Computed values

rhombohedral ordered In$_{1.5}$Ga$_{0.5}$O$_3$ in R$\bar{3}$, No. 148, (21$\bar{3}$4) face, terminated by InO over InO$_2$; DFT-r2SCAN; E$_{surf}$ 1.32 J/m^2
cubic Y$_6$Al$_2$O in Fm$\bar{3}$m, No. 225, (110) face, terminated by half a plane of Y over Y$_2$Al$_2$O; DFT-r2SCAN; E$_{surf}$ 1.28 J/m^2
orthorhombic CoCl$_2$·H$_2$O in Pna2$_1$, No. 33, (010) face, terminated by H over O; r2SCAN+U+rVV10; E$_{surf}$ 0.21 J/m^2
K4SnO4 in P-1, (101) surface, ending in K over K and O; DFT-r2SCAN; E$_{surf}$ 0.36 J/m^2
triclinic C$_5$H$_{16}$Cl$_2$MgO$_9$P$_2$ in P$\bar{1}$, No. 2, (1$\bar{1}$0) face, terminated by H (out of H$_2$O$_3$) over 2 H (out of H$_3$Cl), H (out of HO), C (out of CHP$_2$O), H (out of H$_2$O), C (out of CH), 2 H (out of H$_2$O$_2$), C (out of CH), H (out of 3 H), CO, 2 H (out of 3 H), H (out of CH), 2 O (out of H$_2$O$_2$), H (out of CH), HO (out of H$_2$O), HP$_2$O (out of CHP$_2$O), HOCl (out of H$_4$OCl), HO$_3$ (out of H$_2$O$_3$) and CCl; r2SCAN+rVV10; E$_{surf}$ 0.23 J/m^2
hexagonal GdCd$_2$ in P6/mmm, No. 191, (10$\bar{1}$0) face, terminated by Cd over Gd; DFT-r2SCAN; E$_{surf}$ 1.18 J/m^2
triclinic AuSnF$_6$ in P$\bar{1}$, No. 2, (212) face, terminated by F over 2 F; r2SCAN+rVV10; E$_{surf}$ 0.57 J/m^2
Mg$_2$Ni$_3$Si Laves phase, (01$\bar{1}$2) face, terminated by half a plane of NiSi over Mg; DFT-r2SCAN; E$_{surf}$ 1.86 J/m^2